{"compound": "tetragonal Nb7Au", "space_group": "P4/mmm", "system": "V_Au^0, periodic cell with 32 atoms", "method": "r2SCAN meta-GGA", "average nearest-neighbor outward relaxation at the defect site [Å]": -0.041, "displacement d_max of the most displaced host atom [Å]": 0.096}
{"compound": "triclinic PbSnS2", "space_group": "P-1", "system": "S_Sn^0, periodic cell with 32 atoms", "method": "r2SCAN meta-GGA", "average nearest-neighbor outward relaxation at the defect site [Å]": 0.245}
{"compound": "Ir2PtNiAl4", "space_group": "P4mm", "system": "neutral Al vacancy (next to 6 Al, 4 Ir and 4 Pt), 32-atom cell", "method": "r2SCAN meta-GGA", "average nearest-neighbor outward relaxation at the defect site [Å]": -0.032, "displacement d_max of the most displaced host atom [Å]": 0.122}
{"compound": "PbSe", "space_group": "P-3m1", "system": "neutral Se vacancy, 36-atom cell", "method": "r2SCAN meta-GGA", "average nearest-neighbor outward relaxation at the defect site [Å]": -0.125}
{"compound": "TiNbV4", "space_group": "F-43m", "system": "neutral V-on-Ti antisite, 24-atom cell", "method": "r2SCAN meta-GGA", "average nearest-neighbor outward relaxation at the defect site [Å]": -0.027, "displacement d_max of the most displaced host atom [Å]": 0.035}
{"compound": "rhombohedral Ge7C", "space_group": "R3m", "system": "V_Ge^0 (site 1 of 3), (111)-oriented, in-plane biaxial strain of -1.6%, supercell size 32 atoms", "method": "DFT (PBEsol)", "remark": "doubtful: the result may have an error that comes from the set-up or the analysis", "average nearest-neighbor outward relaxation at the defect site [Å]": 0.279}
{"compound": "hexagonal Ca2La3Sn3", "space_group": "P6_3/mcm", "system": "V_Sn^0, periodic cell with 32 atoms", "method": "r2SCAN meta-GGA", "average nearest-neighbor outward relaxation at the defect site [Å]": 0.041, "displacement d_max of the most displaced host atom [Å]": 0.164}
{"compound": "Mg14GaSn", "space_group": "P-6m2", "system": "neutral Mg vacancy (next to 2 Ga and 10 Mg), 32-atom cell", "method": "r2SCAN meta-GGA", "average nearest-neighbor outward relaxation at the defect site [Å]": -0.057, "displacement d_max of the most displaced host atom [Å]": 0.248}
{"compound": "gersdorffite-P213 (NiAsS)", "system": "S_As^0, periodic cell with 24 atoms", "method": "r2SCAN meta-GGA", "average nearest-neighbor outward relaxation at the defect site [Å]": -0.057, "displacement d_max of the most displaced host atom [Å]": 0.112}
{"compound": "tetragonal W2RuPt", "space_group": "I4/mmm", "system": "V_Pt^0, periodic cell with 32 atoms", "method": "r2SCAN meta-GGA", "average nearest-neighbor outward relaxation at the defect site [Å]": -0.037, "displacement d_max of the most displaced host atom [Å]": 0.048}
{"compound": "trigonal Zr2PtS6", "space_group": "P-3m1", "system": "Pt_Zr^0, periodic cell with 36 atoms", "method": "r²SCAN+D3(BJ)", "average nearest-neighbor outward relaxation at the defect site [Å]": -0.111, "displacement d_max of the most displaced host atom [Å]": 0.122}
{"compound": "Hf3Pt2PdZnIn2", "space_group": "Cm", "system": "neutral Zn-on-Hf antisite (13-fold site), 27-atom cell", "method": "r2SCAN meta-GGA", "average nearest-neighbor outward relaxation at the defect site [Å]": 0.013, "displacement d_max of the most displaced host atom [Å]": 0.181}
{"compound": "InB4Sb5", "space_group": "Cm", "system": "neutral B vacancy (site 1 of 2), 30-atom cell", "method": "DFT (PBEsol)", "average nearest-neighbor outward relaxation at the defect site [Å]": -0.106, "displacement d_max of the most displaced host atom [Å]": 0.397}
{"compound": "tetragonal CuAlSe2", "space_group": "P4_2/m", "system": "Al_Se^0, periodic cell with 32 atoms", "method": "r2SCAN meta-GGA", "average nearest-neighbor outward relaxation at the defect site [Å]": -0.259, "displacement d_max of the most displaced host atom [Å]": 1.520}
{"compound": "cubic ZrTa2", "space_group": "Fd-3m", "system": "V_Ta^0, periodic cell with 24 atoms", "method": "r2SCAN meta-GGA", "average nearest-neighbor outward relaxation at the defect site [Å]": -0.352, "displacement d_max of the most displaced host atom [Å]": 0.423}
{"compound": "tetragonal YPt2Cu", "space_group": "P4/mmm", "system": "Cu_Y^0, periodic cell with 32 atoms", "method": "r2SCAN meta-GGA", "average nearest-neighbor outward relaxation at the defect site [Å]": -0.095, "displacement d_max of the most displaced host atom [Å]": 0.113}